First-principles data

- zinc-blende GaAs (F-43m, #216), Se_As–C_As complex, charge 0, Cs symmetry, atom: the defect's C, with 4 Ga as neighbours: DFT-r2SCAN largest principal self-force constant with all other atoms frozen 14.2 eV/Å², self-force constant along the middle principal axis with the rest of the lattice frozen 13.3 eV/Å², on-site force constant along the softest direction (all other atoms fixed) 12.3 eV/Å²
- MgZnO2 (Pmc2₁) with 6.25% Nb substitution for Mg (1.3×10²¹ cm⁻³), neutral dopants arranged periodically in an ordered alloy, fixed undoped r2SCAN cell, without spin-orbit interaction: LAK on r2SCAN geometries (remark: the same calculation in HSE06 missed its lab check) calculated change in E_g on adding as many electrons to the undoped host in jellium -0.011 eV, absorption-edge upshift ΔE (undoped host + jellium, same electron concentration n) 1.085 eV, optical effective mass of the undoped host with the same number of electrons added in a jellium background 0.504 m_e, Drude plasma frequency of the pristine host with the same electron concentration and a uniform compensating background 1.90 eV
- rutile TiO2 (P4_2/mnm, #136), Cr_Ti defect, charge +1, spin 1/2, about C1 symmetry, nucleus: Cr with 6 O at 1.62 to 2.25 Å, part of the defect and with the most spin: DFT-HSE06 ∫(ρ↑ − ρ↓) dV over the atom's Voronoi cell 1.152 electrons, s-orbital spin population in the atom's PAW sphere 0.009 electrons, atomic p spin population ρ_p (PAW sphere) 0.012 electrons, d contribution to the site's PAW-sphere spin magnetisation 1.145 electrons
- Mg adatom at a close-packed Rh(100) step: RPBE (remark: the same calculation in r2SCAN+rVV10 missed its lab check on barriers) hop barrier on the terrace at the top of the step 0.497 eV, hop barrier for an adatom attached at the step's foot, moving along the step 0.331 eV, E_a for step descent by hopping (initial state at the upper step edge) 0.830 eV, ES barrier for descent by hopping, E_saddle(step) − E_saddle(terrace) 0.407 eV
- Al7ScN8 (Cm, #8), Pt_Al defect, ordered-alloy cell, site 2a, N coordination number 4, mean interatomic distance to these N atoms 1.91 Å: DFT-r2SCAN (remark: the spin is unsure) on-site magnetic moment of Pt in the 0 charge state, integrated over the PAW sphere 0.41 μ_B, on-site magnetic moment of Pt in the -2 charge state, integrated over the PAW sphere 0.43 μ_B
- AlGa7As8 (F-43m, #216), Zn_i defect, ordered alloy, under the most favorable growth conditions for the defect, Δμ_Zn = 0 eV relative to the elemental phase: r2SCAN with HSE06 band edges (remark: a lower state may be missing; not checked against measurements) ΔE_f(q = +2) with the Fermi energy at the VBM 0.87 eV, ΔE_f(q = +1) with the Fermi energy at the VBM 1.83 eV, E_form (E_F at midgap) 2.35 eV
- amorphous InGaZnO4 surface carrying 6.9 × 10¹⁴ OH/cm², band of the O-H stretch of hydrogen-bonded OH bonded to Ga (one mode per cell) at the reacting site after the step O-H* + O-AlMe2* → (O)2AlMe* + CH4 (earlier: AlMe3 monomer binds at O-H and loses Me as CH4), computational cell 1.2 nm² in area: r2SCAN+rVV10 (remark: such values missed their lab check in r2SCAN+rVV10; one small patch, and a learned potential made the glass; noisy force constants; the product may have lower forms; rough for a hydrogen-bonded group) anharmonic frequency (Morse estimate) 3469 cm⁻¹
- homogeneous gas reaction Si(CH3)4 + H → Si(CH2)(CH3)3 + H2 (abstraction by H): PBE0-D3(BJ)//ωB97X-D3(BJ) (remark: the same calculation in ωB97M-V missed its lab check on activation energies) 298 K activation enthalpy for the doublet channel measured from the separated-reactant asymptote 24.4 kJ/mol